Simulation summary

Within r2SCAN+rVV10, the reaction O-SiMe2(NMe2)* + H → O-SiMe(NMe2)* + CH4 (ligand's removal by a hydrogen atom; following O-H* + SiMe2(NMe2)2 → O-SiMe2(NMe2)* + HNMe2; the grafted Si is bonded to one O of the surface) on OH-terminated α-cristobalite SiO2(101), 4.9 single SiOH/nm² (1.63 nm² surface cell) (remark: not checked against measurements) is found to have a ΔE‡ (from the adsorbed state) of 1.10 eV, a relative energy of the transition state (zero = separated reactants) of 1.05 eV, a reverse activation energy from the adsorbed products of 1.88 eV and an energetic span δE, max(Ej − Ei) with state j after state i, desorption included of 1.10 eV. The reaction SiCl4 → SiCl3* + Cl* (opening one of the surface's Si-Si bonds) on Si(100)-(2×1), with one H on each dimer atom (1.18 nm² cell) was studied in r2SCAN+rVV10 (remark: this method missed its lab check on barriers; other bonds change too), where its barrier height measured from the adsorbed state equals 2.11 eV and its ΔETS (vs. separated reactants) equals 1.81 eV. The reaction SiH3CH3(g) → SiH3* + CH3* (dissociative adsorption) at two bonded surface atoms (bare Ge and bare Ge) on otherwise H-saturated Ge(110) (1.36 nm² surface cell) was studied in HSE06-D3(BJ)//r2SCAN+rVV10 with a CCSD(T) cluster correction (remark: r2SCAN+rVV10 missed its lab check on barriers), where its ΔE‡ (from the adsorbed state) equals 1.73 eV, its relative energy of the transition state (zero = separated reactants) equals 1.29 eV, its reverse barrier height Eb,rev equals 2.97 eV and its overall barrier height, largest energy difference between any state and a later, higher one equals 1.73 eV. Within optB88-vdW//r2SCAN+rVV10, the reaction Co(CO)3(NO) → Co(CO)2(NO)* + CO on a-Si3N4 with 4.3 NH2/nm² and 4.3 NH/nm² (1.16 nm² supercell) (remark: r2SCAN+rVV10 missed its lab check on barriers; its edge-sharing tetrahedra may be unusually reactive; one patch of a glass that a learned potential made; the adsorbed and transition states count from slightly different forms of the surface; the slab has a lower form) is found to have a barrier height measured from the adsorbed state of 1.00 eV. Within RPBE//r2SCAN+rVV10, the reaction aniline → C6H6N* + H* (by C-H scission, with the H going to the surface's O) on Mo(110) with a (2×1) overlayer of 0.5 ML O in threefold hollow sites (1.12 nm² supercell) (remark: r2SCAN+rVV10 missed its lab check on barriers) is found to have a barrier height measured from the adsorbed state of 1.36 eV and a ΔETS (vs. separated reactants) of 1.44 eV. The reaction [C6H4S]H* + RuO4 → [C6H4S]ORuO2(OH)* at a full inhibitor layer of benzenethiol (bound by PhSH → C6H5S* + ½ H2; 5.4 per nm²) on bare Cu(111) surface (1.48 nm² supercell) was studied in r2SCAN+rVV10 (remark: not checked against measurements; the adsorbed precursor is ionized, so this holds only at about one per cell), where its barrier height measured from the adsorbed state equals 1.01 eV. The reaction SiMe2(nOct)(NMe2) → C12H28NSi* + H* (by C-H scission; SiMe2(nOct)(NMe2) = (dimethylamino)dimethyl(octyl)silane) on bare Ru(0001) surface (1.57 nm² supercell) was studied in RPBE//r2SCAN+rVV10 (remark: r2SCAN+rVV10 missed its lab check on barriers; crowded by its periodic images), where its barrier height measured from the adsorbed state equals 0.58 eV and its ΔETS (vs. separated reactants) equals 1.93 eV. The reaction AsH3(g) → AsH2* + H* (dissociative adsorption) at two neighbouring rebonded atoms at a step's foot (bare Ge and bare Ge) on otherwise H-covered Si(001)-2×1 with rebonded SB steps (4.73 nm² cell) was studied in HSE06-D3(BJ)//r2SCAN+rVV10 (remark: r2SCAN+rVV10 missed its lab check on barriers), where its ΔE‡ (from the adsorbed state) equals 0.13 eV, its relative energy of the transition state (zero = separated reactants) equals -0.81 eV and its reverse barrier height Eb,rev equals 1.52 eV. Within rev-vdW-DF2 on r2SCAN+rVV10 geometries, the reaction Zr-O + H2O → Zr-OH + H-O of one molecule with one Zr-O bond in amorphous phase of ZrO2 (at a typical 2.05 Å bond making Zr–O–Zr angles of 99° and 125°, target Zr bonded to 6 O, leaving O to 3 Zr) (remark: barely checked against measurements; a learned potential made the glass; other bonds change too; probably about 0.2 eV too low, to judge by coupled cluster on molecules; the search is unsure in glasses with a metal; includes the molecule's move from another atom, where it may react more easily; the attacked bond doesn't fully break) is found to have an activation energy Ea from the lowest-energy pre-reaction state at the bond of 0.89 eV. The reaction Mo(PhEt)2 → C16H19Mo* + H* (by C-H scission, with the H going to the surface's N; Mo(PhEt)2 = bis(ethylbenzene)molybdenum) on clean (100)-oriented TiN surface (1.16 nm² supercell) was studied in optB88-vdW//r2SCAN+rVV10 (remark: r2SCAN+rVV10 missed its lab check on barriers; crowded by its periodic images), where its barrier height measured from the adsorbed state equals 1.25 eV. Within optB88-vdW//r2SCAN+rVV10, the reaction O-H* + Hf(NMe2)4 → O-Hf(NMe2)3* + HNMe2 (Hf(NMe2)4 = tetrakis(dimethylamido)hafnium) on OH-covered m-HfO2(-111) (terminal hydroxyls: 2.3 nm⁻², bridging hydroxyls: 2.3 nm⁻²) (1.31 nm² supercell) (remark: r2SCAN+rVV10 missed its lab check on barriers) is found to have a barrier height measured from the adsorbed state of 0.30 eV and a ΔETS (vs. separated reactants) of -2.49 eV. Within rev-vdW-DF2//r2SCAN+rVV10, the reaction C2H5* → H* + C2H4(g) (β-hydride elimination; the group's β H atom goes to a surface As atom that is bonded to its site) at a threefold atom at the trench's edge and the dimer atom that it bears (Ga-C2H5 and bare As) on otherwise pristine GaAs(001)-(2×4)β2 (2.55 nm² surface cell) (remark: not checked against measurements) is found to have an activation energy barrier (Ea) of 1.52 eV, a reverse activation energy from the adsorbed products of 0.36 eV and an energetic span δE, max(Ej − Ei) with state j after state i, desorption included of 1.52 eV. The reaction OH* + CF3COOH → O2CCF3* + H2O (surface group's replacement) on hydroxylated MgO(111) at a bridging OH density of 13.1 nm⁻² (0.91 nm² surface cell) was studied in HSE06-D3(BJ)//r2SCAN+rVV10 (remark: not checked against measurements; a barrierless path may exist; a higher saddle may lie on the way; a lower path may exist; the saddle covers only a later part of the step; the saddle may be that of another motion), where its reaction barrier referenced to the starting point of the path equals 0.94 eV, its relative energy of the transition state (zero = separated reactants) equals -0.35 eV and its backward barrier from an intermediate equals 1.00 eV. The reaction SiHCl(g) + H* → SiH2Cl* (insertion in a surface bond) at a surface Si atom on 4H-SiC (11-20) surface with all dangling bonds capped by H (1.07 nm² surface cell) was studied in RPBE//r2SCAN+rVV10 (remark: not checked against measurements), where its ΔE‡ (from the adsorbed state) equals 0.45 eV, its relative energy of the transition state (zero = separated reactants) equals 0.24 eV and its reverse barrier height Eb,rev equals 1.61 eV. The reaction C6H5S* + H* → PhSH at a full inhibitor layer of benzenethiol (bound by PhSH + OH* → C6H5S* + H2O; 2.7 per nm²) on amorphous Al2O3 with 7.2 OH/nm² (1.11 nm² supercell) was studied in optB88-vdW//r2SCAN+rVV10 (remark: r2SCAN+rVV10 missed its lab check on layers' densities and losses; one patch of a glass that a learned potential made; the reference surface relaxed to a lower form; the slab has a lower form), where its kinetic barrier equals 0.25 eV and its ΔE_rxn (adsorbed products) equals -0.24 eV.